DFT results

compound & symmetry & system & theory & result \\
\hline
La$_{2}$Pd$_{3}$PtSn$_{4}$ & P$\bar{4}$m2, No. 115 & 119Sn Mössbauer spectrum & DFT-r2SCAN & average Mössbauer isomer shift (IS) referenced to CaSnO$_{3}$ or SnO$_{2}$ 1.72 mm/s \\
Li$_{3}$In$_{2}$ & R$\bar{3}$m, No. 166 & - & DFT-r2SCAN & distance between nearest lithium atoms 2.82 angstrom; nearest-neighbour Li–In distance 2.85 angstrom \\
Ba$_{4}$As$_{2}$O & P2$_{1}$/m, No. 11 & - & r²SCAN+rVV10 & average volume per atom 34.1 Å³ per atom \\
Nb$_{3}$WMo$_{4}$ & P4/mmm, No. 123 & - & DFT-r2SCAN & mean atoms-in-molecules (AIM) basin volume for Nb 14.7 Å^3; mean atoms-in-molecules (AIM) basin volume for W 18.0 Å^3; mean atoms-in-molecules (AIM) basin volume for Mo 17.4 Å^3 \\
Rb$_{2}$VCl$_{4}$F & P4/mmm, No. 123 & - & DFT-HSE06 & calculated electronic band gap 3.22 eV \\
Ca$_{6}$Ga$_{5}$ & Immm, No. 71 & - & DFT-r2SCAN & width of the photon-energy range with hyperbolic dispersion 0.00 eV; mean ε2 over 800–2500 nm (interband only, no Drude term) 41 \\
ScZr$_{2}$Ir$_{3}$ & P4/mmm, No. 123 & 193Ir Mössbauer spectrum & DFT-r2SCAN & average isomer shift relative to Ir metal 1.44 mm/s \\
CeYbSe$_{3}$ & Cmcm, No. 63 & - & r²SCAN+rVV10 & average Bader charge of Ce 1.85 e; average Bader charge of Yb 1.71 e; average Bader charge of Se -1.19 e \\